B2NP in R3m, -0.8% biaxial strain in the (0001) plane by PET-OMAD-S (machine-learned potential) (remark: without LO-TO splitting) => maximum zone-center phonon frequency (no LO-TO splitting) 998 1/cm
ordered Mg0.625Zn0.375O in R3m, No. 160, -1.5% biaxial strain in the (0001) plane by PBEsol => E(ε) − E(0) 4.989 meV atom⁻¹, mean in-plane stress σ∥ (positive = tensile) -5.769 GPa
ordered W0.75Mo0.25Ge0.25Si1.75 in Amm2, No. 38, +1.5% biaxial strain in the (010) plane by PET-OMat-S (machine-learned potential) => volume per atom 14.1 Å³ per atom
CuGaIn4S8 in F-43m, No. 216 by r²SCAN => theoretical band gap 0.00 eV
ScVZn2 in P4/mmm, No. 123, no spin by SCAN => volume per atom 15.6 Å³ per atom
As3Ga2In4N3 in Cm, No. 8 by PBE+SOC => D(E) averaged from about 0.4 eV below to about 0.4 eV above EF 0.131 states/eV per atom
TlI, sheet by r²SCAN (remark: without LO-TO splitting) => maximum zone-center phonon frequency (no LO-TO splitting) 88 1/cm
ordered Ge0.5Sn0.5S0.25Te0.75 in Pmmm, No. 47 by PBEsol => volume per atom 26.5 Å³ per atom
PtSn4 in Ccce, No. 68, +3% uniaxial strain along [001] by PBEsol => D(E) averaged from about 0.2 eV below to about 0.2 eV above EF 0.296 states/eV per atom
AlAs3GaIn in P3m1, No. 156 by HSE06 => theoretical Eg^dir 0.786 eV
CdSeSnTe in R3m, No. 160, on the lattice of SnGeSeTe by rVV10 => D(E) averaged from about 0.2 eV below to about 0.2 eV above EF 0.143 states/eV per atom, average Fermi velocity 4.880 10⁵ m/s
NbO6SbSn2 in Amm2, No. 38, on the lattice of Pb2SbNbO6 by PBE0 => theoretical band gap 3.22 eV
Li2O6WZr in R3, No. 146 by PET-OMat-S+D3(BJ) (machine-learned potential) => K0 123 GPa
cubic potassium bismuthide in Fm-3m, No. 225, +2% uniaxial strain along [110] by r²SCAN (remark: without LO-TO splitting) => maximum zone-center phonon frequency (no LO-TO splitting) 114 1/cm
Ba3Sn2 in P43212, -0.5% uniaxial strain along [001] by r²SCAN => E(ε) − E(0) 0.189 meV atom⁻¹, applied uniaxial stress (σ > 0 for tension) -0.235 GPa
COSc2 in P-6m2, No. 187 by PBE => volume per atom 14.1 Å³ per atom
CoHg6Ti10 in P-31m, No. 162 by PBE => net magnetic moment μ 0.00 Bohr magnetons per atom
boron nitride (BN), sheet by SCAN => VBM depth below vacuum 6.06 eV
CuPt-ordered In0.5Ga0.5Sb in R3m, No. 160, +2% biaxial strain in the (0001) plane, other dimensions held by PBEsol => E(ε) − E(0) 7.965 meV atom⁻¹, mean in-plane stress σ∥ (positive = tensile) 1.985 GPa
ordered Ga0.5Al0.5N in R-3m, No. 166, -2% biaxial strain in the (0001) plane by PET-MAD-S 1.6 (machine-learned potential) => E(ε) − E(0) 15.44 meV atom⁻¹, mean in-plane stress σ∥ (positive = tensile) -14.57 GPa
PtSe4Sn in P-3m1, No. 164 by PBE+D3(BJ) => formation energy per atom -0.36 eV atom⁻¹
GaMgO4Sc in R3m, No. 160 by LDA => orientationally averaged effective hole mass (harmonic average) 1.400 m_e
ordered WS0.5SeTe0.5 in Cm, No. 8, +2.4% shear strain between [001] and [010] by HSE06@PBE => theoretical Eg^dir 1.640 eV
ZrRuN2 in P-3m1 by optB86b-vdW => D(E) averaged from about 0.2 eV below to about 0.2 eV above EF 0.702 states/eV per atom